{"compound": "Nd3PtCl3 (neodymium platinum chloride)", "space_group": "I4_132", "system": "(110) surface plane", "method": "r²SCAN", "adsorption energy of whole CH4 in r2SCAN [eV]": -0.20}
{"compound": "BiSb3Te6(11-20) surface", "space_group": "R3m", "method": "r²SCAN", "adsorption energy of whole CH4 in r2SCAN [eV]": -0.10}
{"compound": "intermetallic Y3Pt(010) surface", "space_group": "Pnma", "method": "r²SCAN", "adsorption energy of whole CH4 in r2SCAN [eV]": -0.15}
{"compound": "intermetallic LiIrPd3Zn3(001) surface", "space_group": "Cmme", "method": "r²SCAN", "adsorption energy of whole CH4 in r2SCAN [eV]": -0.11}
{"compound": "AcBeGe", "space_group": "P63/mmc", "system": "(10-12) surface", "method": "r²SCAN", "adsorption energy of whole CH4 in r2SCAN [eV]": -0.24}
{"compound": "Mg6TiO8", "space_group": "Fm-3m", "system": "(311) surface", "method": "r²SCAN", "adsorption energy of whole CH4 in r2SCAN [eV]": -0.36}
{"compound": "Mg2ZnN2 (magnesium zinc nitride)", "space_group": "P6_3/mmc", "system": "(10-10) surface plane", "method": "r²SCAN", "adsorption energy of whole CH4 in r2SCAN [eV]": -0.15}
{"compound": "SrCa2SiO5(101) surface", "space_group": "I4/mcm", "method": "r²SCAN", "adsorption energy of whole CH4 in r2SCAN [eV]": -0.33}
{"compound": "Y3Zr2Sn2Sb (yttrium zirconium tin antimonide)", "space_group": "I4/mmm", "system": "(001) surface plane", "method": "r²SCAN", "adsorption energy of whole CH4 in r2SCAN [eV]": -0.18}
{"compound": "Zr2Nb3AlGeSi2(110) surface", "space_group": "P4_1", "method": "r²SCAN", "adsorption energy of whole CH4 in r2SCAN [eV]": -0.31}
{"compound": "MgB2C2", "space_group": "P2221", "system": "(001) surface", "method": "r²SCAN", "adsorption energy of whole CH4 in r2SCAN [eV]": -0.32}
{"compound": "intermetallic YNiIn2(110) surface", "space_group": "I4mm", "method": "r²SCAN", "adsorption energy of whole CH4 in r2SCAN [eV]": -0.19}